Calculated properties

compound; symmetry; system; functional; remark; electron effective mass [m_e]; experiment
21H-CSi; -; -1% biaxial strain in the (0001) plane; GFN1-xTB (tight binding); -; 0.69; unstrained CSi (α, P63mc): electron mass = 0.6 m_e (averaged effective mass)
BiNa2S2ScSe2; No. 10; -; LAK; doubtful; 0.84; -
Ge2ZnO3; P21/m; on the lattice of Sn2ZnO3; HSE06 hybrid DFT; -; 0.73; -
BrF3PdTl2; No. 38; -; AM05; -; 0.93; -
BiSnTe3; No. 162; -; r2SCAN+D3(BJ); doubtful: the gap is so narrow that the bands may be inverted; 0.09; -
delafossite ScCuO2; R-3m; +1.5% biaxial strain in the (0001) plane; AM05; -; 0.72; -
F6Li2Te; No. 162; P-31m order with 33% unlike pairs; DFT (PBEsol); -; 2.61; -
BrCl5Cs2Ni; No. 107; +2.4% biaxial strain in the (001) plane, other dimensions held; MS0; doubtful; 1.45; -
C7H6BrN3O4S2; No. 1; -; r2SCAN+D3(BJ)-ATM; doubtful; 4.30; -
ordered Sr2Zn0.5Cd0.5Si2OS6; No. 81; +2% uniaxial strain along [100]; DFT (PBEsol); -; 0.34; -
C7H3F2N; No. 11; at 4 GPa; rVV10; doubtful; 1.95; -
C4H4Cl2; No. 2; at 3 GPa; rSCAN; -; 0.94; -
Cl3CoLi; No. 36; -; rev-vdW-DF2; -; 1.93; -
KO; No. 194; -; GLLB-SC; -; 1.19; -
SrGe2Te3; Immm; -; DFT-LDA; doubtful; 0.12; -
AcCuTeO6; P312; -; mBEEF; -; 1.42; -
O8SSeTe2; No. 8; -0.8% uniaxial strain along [100]; DFT (PBEsol); -; 0.50; -
Bi2Te3; No. 164; -2% biaxial strain in the (0001) plane; PBEsol+D3(BJ); -; 0.11; unstrained Bi2Te3 (tetradymite, R-3m): electron mass = 0.58 m_e (density-of-states)
BaIO6Rh; No. 149; at 15 GPa; DFT (PBEsol); doubtful: two programs disagree under PBEsol; 1.43; -
AsBaLaNiO6; No. 8; -; DFT (PBEsol); -; 2.40; -
Al5AsGaN5; No. 1; -; HSE06 hybrid DFT; -; 0.27; -
LuAlO3; R3m; -; DFT (PBEsol); -; 1.26; -
Cs2PdF6; Fm-3m; on the lattice of Fr2PdF6; SCAN+rVV10; -; 3.18; -
PbZnSSe; P63mc; -; DFT (PBEsol); -; 0.80; -
AgClH2O; No. 51; -; DFT (PBEsol); -; 0.36; -
Cd4PbSe5; No. 44; -; mBJ; -; 0.59; -
Ge4Si3; No. 12; at 2 GPa; DFT (PBEsol); doubtful; 0.26; -
CuAlTe2; I-42d; -; DFT (PBEsol); -; 0.10; -
BiKMg2NaSb; No. 39; -; r2SCAN meta-GGA; -; 0.13; -
CdGeRb2Te4; No. 121; on the lattice of Cs2CdGeTe4; r2SCAN meta-GGA; -; 0.45; -
La3Ag3Bi4; I-43d; -; EV93; -; 0.30; -
zircon-type LuO4V; -; +1.5% biaxial strain in the (001) plane; HSE06 hybrid DFT; -; 1.11; -